Simulation summary

HSE06 hybrid DFT gives F4 O2 Rb2 Te1 [I4/m] a density ρ of 3.741 g/cc and a mean nearest-neighbour distance of 2.124 Å.
DFT (PBEsol) predicts that HfSnS2Te2 [Imma] (+1.2% biaxial strain in the (001) plane) has a DOS near EF (about ±0.4 eV) of 0.335 states/eV per atom, a strain energy of 1.223 meV/atom and an average in-plane normal stress (+ tensile, − compressive) of 0.629 GPa.
r2SCANh gives In2 O6 Sn1 Sr1 [R-3] a calculated direct gap Eg,dir of 3.790 eV.
HSE06 hybrid DFT predicts that Eu3 Pt4 Ti1 [P4/mmm] (remark: doubtful) has a DOS near EF (about ±0.2 eV) of 0.434 states/eV per atom.
r2SCAN+D3(BJ) predicts that Se2 Sn1 Te2 Zr1 [P-3m1] ((0001) biaxial strain, ε = -3%) has a cell parameter a of 3.816 Å, a unit-cell edge length c of 13.25 Å, a density ρ of 6.193 g/cc, a mean nearest-neighbour distance of 2.791 Å, a shortest bond length from Sn to its first coordination sphere of 2.882 Å and a longest center-to-vertex distance in the Sn coordination polyhedron of 2.882 Å.
LDA+SOC predicts that tin ditelluride [I4/mcm] has a DOS near EF (about ±0.2 eV) of 0.239 states/eV per atom.
MACE-MPA-0+D3(BJ) (machine-learned potential) gives Hg2 Mg3 Se1 Te4 [R3m] ((0001) biaxial strain, ε = -1%) a strain energy of 1.562 meV/atom and an average in-plane normal stress (+ tensile, − compressive) of -0.773 GPa.
HSE06 hybrid DFT gives Pb2CdZnSe4 [Pm] a formation energy from the elements of -0.6 eV atom⁻¹.
r2SCAN meta-GGA predicts that niobium(II) sulfide [P63/mmc] (starting prototype: wurtzite) has a formation energy from the elements of -0.6 eV atom⁻¹.
MACE-MPA-0 (machine-learned potential) gives Cr1 Nb1 Pt6 [P-6m2] a bulk modulus of 234 GPa.
r2SCAN meta-GGA predicts that As1 Cd1 N1 Si1 [I212121] has a calculated band gap of 0.0 eV.
rVV10 predicts that Ir1 Mn1 O4 [P21] (using the MnCoO4 cell parameters) has a bulk modulus of 110 GPa.